## monoclinic Br6GeMgRb2 (P21, No. 4)
r2SCAN+rVV10 results
net spin moment: 0.00 μ_B/atom